Simulation summary

## Mn at the coincidence interface of Ir(111) with β-Si3N4(0001), one solute atom per 1.60 nm², matched at 25:3 surface cells, rotated by 30°, Si3N4 strained by 3.2% and 3.2%
r2SCAN meta-GGA results
remark: not checked against measurements; an idealized interface, with no sites tried inside the Si3N4
segregation energy from a substitutional site in bulk Ir (negative if bound) (most stable site): -0.57 eV

## clean (001) face of HfO₂ in the monoclinic phase, C atom (bonded to H and 2 C; one of 5 alike) of intact adsorbed aniline, adsorption density 0.95 nm⁻²
r²SCAN on r²SCAN+rVV10 geometries results
remark: the surface is metastable, as it has a lower form
Bader charge of C (ground state): 0.04 e
Bader charge of C (with the core hole, counting its charge): -1.24 e
adsorbate's gain of Bader electrons with the core hole (which overstates the charge transfer): 0.10
range of the initial-state C 1s shifts over the like atoms (highest less lowest): 0.16 eV

## Ga-Zn-O in the amorphous phase (Ga:Zn at. ratio 1:5), Zn atom (with a share of the trapped electrons; neighbours O at 1.95 and 2.11 Å; H at 2.01 Å; nearest metal Ga at 2.39 Å; 1.44 Å from the defect) at an O vacancy holding one H (charge -1; as H on metal; the missing O was bonded to 1 Ga and 3 Zn; nearest metals Zn at 1.4 Å, Zn at 1.9 Å, Zn at 2.0 Å, Ga at 2.3 Å and Zn at 3.3 Å)
HSE06 on r²SCAN geometries results
remark: such values missed their lab check; a learned potential made the glass; it may ionize in a larger cell; metals trap two of the electrons, and in HSE06 such forms are almost never as stable as charge +1
quadrupole coupling C_Q of ⁶⁷Zn: -39.7 MHz
field-gradient asymmetry η: 0.25

## dissociation of adsorbed CH₃CHC into adsorbed CH₂CHC and an adsorbed H atom on Si-terminated IrSi(011) (axes b < a < c)
RPBE//rev-vdW-DF2 results
remark: not checked against measurements
reaction energy (each species adsorbed separately): 0.13 eV